DFT results

Calculations on Cd2HPdRh (P4/mmm) with r²SCAN yield a bulk elastic modulus of 131 GPa. With r²SCAN, we obtain for BaCaO6Si2 (P4/mmm) a bulk elastic modulus of 219 GPa. With r²SCAN, we obtain for B2CK (I4/mmm) a bulk elastic modulus of 59 GPa. With r²SCAN, we obtain for antifluorite Mg2Sn a bulk elastic modulus of 46 GPa. Measurements on it find a bulk modulus of 41.66 GPa (298 K, adiabatic). With r²SCAN, we obtain for fluorite O2Th a bulk elastic modulus of 200 GPa. In the lab, it shows a bulk modulus of 195.3 GPa. With r²SCAN, we obtain for MnP-type RhSb a bulk elastic modulus of 147 GPa. With r²SCAN, we obtain for Cu3PtZn4 (I4/mmm) a bulk elastic modulus of 147 GPa. With r2SCAN+rVV10, we obtain for BaInRbTe5Th (Cmc21) a bulk elastic modulus of 23 GPa. Calculations on Br7Cl4Cu4Rb4 (P4/mmm) (spin polarisation off) with r2SCAN+rVV10 yield a bulk elastic modulus of 33 GPa. Calculations on Al2GeMgO6 (R3) with r²SCAN yield a bulk elastic modulus of 225 GPa. Calculations on KLi2NaO2 (P4/nmm) with r²SCAN yield a bulk elastic modulus of 46 GPa. With r²SCAN, we obtain for Mo4SiP3 (P-6m2) a bulk elastic modulus of 223 GPa. Calculations on BaCeF6 (Cmme) with r2SCAN+U yield a bulk elastic modulus of 47 GPa. With r²SCAN, we obtain for BeCo2V (Fm-3m) a bulk elastic modulus of 205 GPa. Calculations on Ag2BaMgPt2 (Cmmm) with r²SCAN yield a bulk elastic modulus of 81 GPa. Calculations on OPb (P213) with r²SCAN yield a bulk elastic modulus of 32 GPa. Experimentally, OPb (phase not stated) has a bulk modulus of 23.1 GPa. Calculations on Cl6Cu2Zr (R-3) with r²SCAN yield a bulk elastic modulus of 17 GPa. Calculations on Sr2CoTaO6 (Fm-3m) with r2SCAN+U yield a bulk elastic modulus of 191 GPa. Calculations on CCr2Mo6N (Fm-3m) with r²SCAN yield a bulk elastic modulus of 248 GPa. Calculations on AuCs2Ge4Rb (Pmmn) with r2SCAN+rVV10 yield a bulk elastic modulus of 21 GPa. With PBE, we obtain for YAP (AlO3Y) a bulk elastic modulus of 190 GPa. Experiment gives AlO3Y (Pnma) a bulk modulus of 192 GPa. Calculations on F6NaSb (R-3) with PBE yield a bulk elastic modulus of 5 GPa. With r²SCAN, we obtain for Ge2KMg4Sb (P4/mmm) a bulk elastic modulus of 44 GPa. With r2SCAN+rVV10, we obtain for NbO4Tl (C2/c) a bulk elastic modulus of 136 GPa. With r²SCAN, we obtain for ScNi5 (P6/mmm) a bulk elastic modulus of 177 GPa. With r2SCAN+rVV10, we obtain for Cs2GeHgPo4 (I-42m) a bulk elastic modulus of 18 GPa. Calculations on GeN2Na2 (C2/c) with r2SCAN+rVV10 yield a bulk elastic modulus of 74 GPa. Calculations on Au10Cd3Gd5In2 (I4/mmm) with r²SCAN yield a bulk elastic modulus of 95 GPa. Calculations on zircon-type ScPO4 (I41/amd) with PBE yield a bulk elastic modulus of 147 GPa. Calculations on B2SnTeZr4 (P-6m2) with r²SCAN yield a bulk elastic modulus of 118 GPa. Calculations on GdPt (Pnma) with PBE yield a bulk elastic modulus of 98 GPa. Calculations on Co2NiSiTa2 (C2/m) with r²SCAN yield a bulk elastic modulus of 248 GPa.